Simulation summary

AlZnRe2Mo2 (Cm, monoclinic), +2.4% equibiaxial strain in (100) by PBEsol → mean atomic volume 14.9 Å^3/atom
Ni5Pt3Ge3Si5 (Pm, monoclinic), +1% equibiaxial strain in (001) by SevenNet-l3i5 (machine-learned potential) → mean atomic volume 14.0 Å^3/atom
LuCsS2O8 (C2/m, monoclinic), +0.5% equibiaxial strain in (100) by PBE+D3(BJ) → mean atomic volume 18.5 Å^3/atom
Nb2CSi (R-3m) by r2SCAN → mean atomic volume 14.2 Å^3/atom